{"compound": "SnGeSe2", "space_group": "Pmc21", "system": "+0.75% biaxial strain in the (001) plane", "method": "r2SCAN+rVV10", "hole conductivity effective mass (directional harmonic mean) [m0]": 0.383}
{"compound": "CaMoS₂Cl", "space_group": "I-4m2, no. 119", "system": "uniaxial [100] strain of -1.5%", "method": "LDA", "calculated VBM–CBM gap [eV]": 0.00}
{"compound": "Ba₃HfSnO₇", "space_group": "I4mm, no. 107", "system": "fixed Sr₃HfSnO₇ cell", "method": "PBEsol", "average nearest-neighbour interatomic distance [angstrom]": 2.164, "mean distance between the Ba site and its first-shell neighbors [angstrom]": 2.800}
{"compound": "ScCu", "space_group": "Pm-3m, no. 221", "system": "fixed ScAg cell", "method": "MACE-MPA-0 (machine-learned potential)", "polycrystalline longitudinal elastic wave velocity v_l [km/s]": 4.411, "isotropic aggregate V_S [km/s]": 2.665, "Θ_D (elastic) [K]": 320.7}